Computed values

According to rev-vdW-DF2, an ordered monolayer of C6H6O (R-OH → RO* + ½ H2, R = phenyl) on clean tungsten (110) surface (4.72 molecules/nm², 2 per cell) (remark: this kind of calculation missed its lab check; such changes were mostly too negative; a ring has leant over, and binds through its carbons) has a work function change upon coating of -1.23 eV.
At the r²SCAN on HSE06 geometries level, Fe replacing B in c-BN (charge -1, spin 2, about D2d symmetry, nucleus: B with 4 N at 1.51 to 1.59 Å, 2.59 Å from the atom with the most spin, mean of 4 alike) (remark: in a test radical the isotropic part was over 25% off the all-electron value) shows an isotropic ¹¹B hyperfine coupling constant of 2.76 MHz and a ¹¹B anisotropic hyperfine constant b (A∥ = a + 2b) of 1.24 MHz.
According to r²SCAN+rVV10, the etch step (*O)3Si(OH) + HF(g) + H2O(g) → (*O)2SiF(OH) + *OH + H2O(g) (HF breaking the Si-O back bond, with H2O as the proton's relay) on low quartz SiO$_{2}$(10$\bar{1}$0) with 7.6 vicinal silanols per square nanometre (1.31 nm² slab model) (remark: charges from the smooth valence density) has a Bader charge on the reacting Si in the TS of 3.26 e and a Bader charge on the reacting F in the TS of -0.85 e.
According to r²SCAN, a Zn atom (bonded to 4 O; 3.92 Å from the defect) at interstitial H (charge +1; as a hydroxyl; nearest metals Zn at 2.3 Å, Zn at 2.3 Å, Zn at 2.5 Å, Zn at 2.6 Å and Zn at 2.6 Å) in amorphous Ga-Zn oxide (Ga:Zn = 1:5) (remark: not checked against measurements; a learned potential made the glass; without the cell's charged background, about 0.2 eV higher per unit of positive charge; with the core hole its sign may differ) has an initial-state Zn 1s core-level binding energy shift relative to the Zn average in the defect-free film of 0.19 eV and a Zn 1s binding energy shift without final-state effects, relative to the same atom in the absence of the defect of 0.15 eV.
At the r²SCAN level, a substitutional Sb impurity adjacent to a substitutional Te impurity in Si-I (net magnetization 0 μB (q = +3), 1 μB (q = +2)) (remark: the pair isn't bound at some charges; one charge would lose its carrier to a band; such barriers missed their lab check, and real ones can be far lower) shows an activation barrier for capture of an electron at charge +3, Marcus model of 1.01 eV and an activation barrier for capture of a hole at charge +2, Marcus model of 0.19 eV.
According to HSE06 ΔSCF, a Zn atom (bonded to 4 O at 1.90 to 2.03 Å; 2.9 Å from the defect's centre; 5.3 Å into the amorphous InGaZn4O7 from the other interface) at interstitial H (charge +1; 6.9 Å into the amorphous InGaZn4O7 from the interface) in a stack of amorphous Al$_{2}$O$_{3}$/amorphous InGaZn$_{4}$O$_{7}$ heterostructure (remark: atoms' shifts narrowly missed their lab check; one small model of the interface; atoms move off their sites) has a Zn 2p CLS vs. mean BE inside defect-free a-InGaZn$_{4}$O$_{7}$ of 0.60 eV.
At the ωB97M-V/C-PCM//B3LYP-D4 level, the water-mediated cleavage of the Si(OH)$_{2}$-O Si-O bond in ring Si(OH)$_{2}$O(SiH$_{2}$O) (strained-SiO$_{2}$ cluster model), in water (in neat water with 3 additional explicit waters, associative route) (remark: this method missed its lab check; no saddle was found, so a constrained structure stands in for it) shows a ΔG(separated reactants → Si-O cleavage TS3) at 25 °C of 43.0 kJ mol⁻¹.
According to r²SCAN molecular dynamics, the recoil ejection of GeCl from the surface of pristine Ge(100) in the p(2×2) buckled-dimer reconstruction after an uptake of 6.3 Cl atoms nm⁻² (recoil: 6.591 eV to whole GeCl, direction: outward normal, Ge-Ge bonds to surface: 3, depth of group's Ge below highest atom: 2.03 Å, cell: 1.28 nm², temperature: 0 K, one trajectory) has a GeCl displacement along the outward normal at t = 166.52 fs of 3.54 Å and a GeCl displacement along the outward normal at t = 202.25 fs of 4.00 Å.
According to r²SCAN+rVV10, wurtzite-structure AlN containing 4.17 at.% beryllium and 4.17 at.% titanium relative to total cations (zero pressure, one Al$_{44}$Be$_{2}$Ti$_{2}$N$_{48}$ SQS) has a (Z*$_{11}$ + Z*$_{22}$)/2 of Al, mean, with axis 3 along c of 2.56 e, an average Born effective charge of Al along the c axis of 2.72 e, a (Z*$_{11}$ + Z*$_{22}$)/2 of Be, mean, with axis 3 along c of 1.82 e, an average Born effective charge of Be along the c axis of 1.89 e, a (Z*$_{11}$ + Z*$_{22}$)/2 of Ti, mean, with axis 3 along c of 3.15 e and an average Born effective charge of Ti along the c axis of 3.71 e.
At the r²SCAN on HSE06 geometries level, Al replacing Zr adjacent to Si replacing Zr in monoclinic ZrO$_{2}$ (charge 0, spin 1/2, about C1 symmetry, nucleus: Zr with 7 O at 2.04 to 2.36 Å, 2.16 Å from the atom with the most spin) (remark: a lower, rearranged state exists; the isotropic part lacks core polarization; in a test radical the isotropic part was over 25% off the all-electron value) shows a ⁹¹Zr dipolar hyperfine term T (A∥ = a$_{iso}$ + 2T) of -0.42 MHz.
According to r²SCAN-D4/SMD//B3LYP-D4, Ge-H oxidation of GeH(GeH$_{3}$)$_{2}$-H (Ge cluster model) by Br$_{2}$(aq) (3 extra explicit waters, c(etchant) = 1 mol/L, oxidation in one step) (remark: this method missed its lab check; no saddle was found, so a constrained structure stands in for it) has a transition-state free energy relative to infinitely separated reactants at 25 °C (Ge–Br and H–Br bonds form as Ge–H and Br–Br bonds break) of 39.5 kJ mol⁻¹.
According to r²SCAN, an O atom (bonded to 1 In and 3 Zn at 1.96 to 2.21 Å) in amorphous In-Zn oxide (In:Zn = 1:2) (defect-free, quenched sample 5) (remark: such values missed their lab check; a learned potential made the glass) has a C_Q(¹⁷O) of -1.87 MHz and a quadrupolar asymmetry parameter η$_{Q}$ of 0.81.
According to DD-r²SCAN, Y on Hf's site next to Y on Hf's site in HfSiO4 [I41/amd] (in its lowest form at each charge) (remark: not checked against measurements) has an Ω$_{rel}$ for q = -1 with E$_{F}$ at the valence-band maximum of 18.5 Å³ and an Ω$_{rel}$ for q = -1 with E$_{F}$ at the conduction-band minimum of 14.6 Å³.
According to r²SCAN+rVV10, the reaction Te-O + HF → Te-F + H-O of one molecule with one Te-O bond in vitreous TeO$_{2}$ (one site chosen for a low-lying TS, d(Te–O) = 2.22 Å, ∠Te–O–Te = 132°, 4 O on the attacked Te, 2 Te on the leaving O) (remark: this method missed its lab check on reaction energies; a learned potential made the glass; other bonds change too; the molecule splits at another bond first) has a ΔE$_{rxn}$ (vs. free molecule + empty glass, negative = favourable) of -0.40 eV.
According to RPBE on r²SCAN geometries, Ge diffusing by the vacancy mechanism in Mo$_{2}$C [Pbcn] (replacing molybdenum, paired with a molybdenum vacancy, axes a < c < b, rich limits from the pure elements or spontaneous vacancy formation, competing compounds not considered) (remark: the same calculation in r2SCAN missed its lab check; diffusion in real samples may be far faster) has an E$_{a}$ for diffusion, equilibrium c$_{v}$, Mo-rich of 4.75 eV and an E$_{a}$ for diffusion, equilibrium c$_{v}$, C-rich of 4.47 eV.
At the rev-vdW-DF2 level, CH$_{2}$CH$_{2}$OH on MeCp-covered Ir(111) (MeCp coverage 1.9 nm⁻²) (lateral cell area: 1.61 nm²) (remark: this method missed its lab check on clean surfaces; the clean surface's cell may differ in width) shows a weakening of adsorption relative to the clean surface (positive if weaker) of 0.22 eV.
According to LAK on r²SCAN geometries, a Ga atom (neighbours O at 1.85, 1.92, 1.92 and 2.04 Å; H at 1.71 Å; nearest metal Ga at 2.91 Å; 1.71 Å from the defect) at interstitial H (charge -1; as H on metal; nearest metals Ga at 1.7 Å, In at 1.8 Å, Ga at 2.3 Å, In at 2.8 Å and Ga at 3.6 Å) in amorphous indium-gallium oxide (1:5 In:Ga) (remark: such values missed their lab check; a learned potential made the glass; usually not the lowest form at this charge) has a ⁷¹Ga NMR quadrupolar coupling parameter C_Q of 9.5 MHz and a quadrupolar asymmetry parameter η$_{Q}$ of 0.21.
According to binary-encounter-Bethe (BEB) theory on G0W0 levels//ωB97X-D3(BJ), gaseous SnH2(thf) (name: dihydrido(tetrahydrofuran)tin) (remark: this method missed its lab check) has a maximum total EI cross section of 18.1 Å².
At the r²SCAN with half a core hole level, an O atom (neighbours Ga at 1.89 Å (which has 5 O), Zn at 2.07 Å (3 O), Zn at 2.07 Å (4 O), Zn at 2.12 Å (5 O), Zn at 2.32 Å (4 O); 3.16 Å from the defect) at an O vacancy (charge 0; the missing O was bonded to 1 Ga and 3 Zn; nearest metals Zn at 1.2 Å, Ga at 1.9 Å, Zn at 2.3 Å, Zn at 2.6 Å and Zn at 3.6 Å) in amorphous In-Ga-Zn oxide (In:Ga:Zn = 2:1:2) (remark: such values missed their lab check; a learned potential made the glass) shows a defect-induced shift of the same atom's O K-edge onset of -0.04 eV and an E$_{centroid}$(with defect) − E$_{centroid}$(without defect) for the same atom's O K-edge absorption of -0.13 eV.
According to DD-PBE0 on HSE06 geometries, Ca replacing Al adjacent to an O vacancy defect in alpha-Al$_{2}$O$_{3}$ (charge state +2, total spin 1/2, approximate point group C1) has a net spin magnetization summed over all Al sites of -0.02 electrons, a net spin magnetization summed over all Ca sites of 0.00 electrons and a net spin magnetization summed over all O sites of 1.02 electrons.
At the HSE level, Zr replacing Ce in fluorite CeO$_{2}$ shows a lowest stable charge state of 0.00 e.
According to r²SCAN with HSE06 band edges, Pd on Ge's site in alpha-quartz GeO2 [P3121] (with the pure elements as reservoirs) (remark: not checked against measurements) has a formation energy with the Fermi level at midgap of 7.19 eV and a favoured charge state with the Fermi energy at the middle of the band gap of 0.00 e.
According to HSE, Si replacing La adjacent to Zr replacing La in hexagonal La$_{2}$O$_{3}$ [P$\bar{3}$m1] (charge +1, spin 1/2, about Cs symmetry, nucleus: O with 1 Zr at 2.04 Å and 3 La at 2.42 to 2.47 Å, 2.04 Å from the atom with the most spin, mean of 2 alike) (remark: this charge is never the stable one) has a ¹⁷O Fermi contact term of -2.97 MHz, a uniaxial hyperfine constant b of the oxygen-17 nucleus (A∥ = a + 2b) of -4.53 MHz, a ¹⁷O C$_{Q}$ of -0.57 MHz, an electric field gradient asymmetry parameter of 0.35, an integrated spin magnetization in the atom's Voronoi volume of 0.060 electrons and a N$_{p}$↑ − N$_{p}$↓ in the atom's PAW sphere of 0.014 electrons.
According to RPBE//rev-vdW-DF2, the reaction Zn(C2H5)2* → Zn(C2H5)* + C2H5* on Mo(110) precovered with 2.3 (Cp) per nm² (1.75 nm² cell) (remark: no saddle was found on the path; the reactant is unbound in this method, so this means little) has a maximum energy along the proposed reaction path, relative to the adsorbed reactant of 0.18 eV.